Computed values

V_O with 2 N substituted for 2 adjacent O near the amorphous SiO₂/amorphous InGaZnO₄ interface (model 2) (6.6 Å into the amorphous InGaZnO4 from interface 1) was studied in HSE06 (remark: one site in one model; involves a charge at which two N have bonded as N2 or its anion; this method missed its lab check), where its a_iso (14N, atom with the most spin, q = +4) equals 26.5 MHz.